DFT results

Task: estimate the WC result for the point defect Au_i (q = 0) in AuSn2Sb2 (P-1, #2) (supercell size: 30 atoms).
Answer: near-Fermi-level density of states (DOS, window half-width ≈ 0.4 eV) 0.406 states/eV per atom

Q: What does DFT-PBE give for SrPd2PAs (P4mm, #99)?
A: The near-Fermi-level density of states (DOS, window half-width ≈ 0.4 eV) is 0.397 states/eV per atom, the polycrystalline shear modulus in the Voigt-Reuss-Hill approximation is 33.78 GPa, the Young's modulus (Voigt–Reuss–Hill average) is 87.41 GPa, the elastic modulus C11 is 142.2 GPa, the elastic modulus C12 is 47.94 GPa and the elastic modulus C13 is 40.70 GPa.

Task: estimate the WC result for PtCuAl4 (I422, #97).
Answer: near-Fermi-level density of states (DOS, window half-width ≈ 0.4 eV) 0.366 states/eV per atom

Task: estimate the DFT-PBE result for face-centered cubic Pt (remark: doubtful).
Answer: near-Fermi-level density of states (DOS, window half-width ≈ 0.4 eV) 1.575 states/eV per atom

Q: What does AM05 give for L12 YAl3?
A: The near-Fermi-level density of states (DOS, window half-width ≈ 0.4 eV) is 0.313 states/eV per atom.

Task: estimate the DFT-PBE result for Ni7PtGeSi3 (Pm, #6).
Answer: near-Fermi-level density of states (DOS, window half-width ≈ 0.4 eV) 0.401 states/eV per atom

Q: What does WC give for Si7C (P-1, #2)?
A: The near-Fermi-level density of states (DOS, window half-width ≈ 0.4 eV) is 0.089 states/eV per atom.

Task: estimate the DFT-PBE result for Ir2PdCuB2 (Cc).
Answer: near-Fermi-level density of states (DOS, window half-width ≈ 0.4 eV) 0.361 states/eV per atom

Task: estimate the DFT-PBE result for the point defect V_Hf (q = 0) (next to 2 C and 4 N) in Hf2Zr2CN3 (Imm2, #44) (supercell size: 32 atoms).
Answer: near-Fermi-level density of states (DOS, window half-width ≈ 0.4 eV) 0.222 states/eV per atom

Q: What does DFT (LDA) give for the point defect Zr_Nb in Nb2CN (R-3m, #166) (substitution level 1/14)?
A: The near-Fermi-level density of states (DOS, window half-width ≈ 0.4 eV) is 0.332 states/eV per atom.

Q: What does DFT-r2SCAN give for the point defect Sc_Ti in C54-TiSi2 (1-in-12 doping, with -3% equibiaxial strain parallel to (010))?
A: The near-Fermi-level density of states (DOS, window half-width ≈ 0.4 eV) is 0.340 states/eV per atom.

Task: estimate the RPBE result for the point defect Te_Sb in In2PSb (P3m1, #156) (1-in-9 doping, with +0.5% equibiaxial strain parallel to (0001)).
Answer: near-Fermi-level density of states (DOS, window half-width ≈ 0.4 eV) 0.100 states/eV per atom